Crystal	Space group	Case	Theory	Remark	Result
Hf3RhCo2Al3	-	(10-10) film, about 12 Å thick (on the ordered crystal's own axes)	GGA-PBEsol	-	calculated bandgap 0.00 eV
1T-TiSe2	-	Au_Ti center, 1 in 9	r2SCAN+D3(BJ)	-	cell length a 3.553 angstrom; unit-cell parameter c 6.004 angstrom; average nearest-neighbor distance at the 6-coordinate dopant site 2.619 angstrom; relative change in volume per atom 0.367 %
HfSn2SiO8	Immm	-	HSE06	-	calculated lowest direct band-gap energy E_dir 4.020 eV
PdZnF4	I-4	-	GGA-PBEsol	-	cell length a 6.516 angstrom; unit-cell parameter c 4.372 angstrom
Sc5Pd4Al(1 0 1) surface	P4/mmm	9.7 Å film	PET-OMat-S (machine-learned potential)	-	surface energy 1.42 J m-2
LaLuO3	P63/mmc	-	SevenNet-l3i5 (machine-learned potential)	-	lowest optical-branch frequency at the BZ center (negative for an imaginary mode) 57.04 cm-1
V2Al3(0 0 1) surface	P4132	11.6 Å film	r2SCAN+D3(BJ)-ATM	-	calculated bandgap 0.00 eV
Pt6Ni5P(0 0 1) surface	Immm	11.5 Å film	GGA-PBEsol	-	density of states within about 0.2 eV of the Fermi energy 1.332 states/eV per atom; spin polarization near the Fermi level -39.23 %; maximum local spin moment 0.763 μ_B
rock salt BaO	Fm-3m	As_O center, 1 in 16	r²SCAN	-	substitution energy E_sub 5.77 eV
Hf3CrAl3Ge2	P31m	Hf_i[0] center, 27-atom cell, from the pure elements	MACE-MPA-0 (machine-learned potential)	-	defect formation enthalpy ΔHf 3.49 eV
LiMgFeO3	C2	v_Fe[0] center, 36-atom cell, from the pure elements	r²SCAN	doubtful	defect formation enthalpy ΔHf 4.22 eV
Li2OsCl6	R-3	free-standing 2D crystal, 2 layers	TM	-	density of states within about 0.2 eV of the Fermi energy 0.634 states/eV per atom; spin polarization near the Fermi level -100 %; maximum local spin moment 1.471 μ_B